Calculations on Cd5S2Se2Te (I-4m2, tetragonal) (-4.5% uniaxial strain parallel to [001]) with PET-OMat-S (machine-learned potential) yield a strain energy of 4.293 meV/atom and a uniaxial tensile stress (negative in compression) of -0.960 GPa.
With r2SCAN meta-GGA, we obtain for Ba2SrTi3O9 (P4/mmm, tetragonal) (+0.5% uniaxial strain parallel to [001]) a strain energy of 0.258 meV/atom and a uniaxial tensile stress (negative in compression) of 1.315 GPa.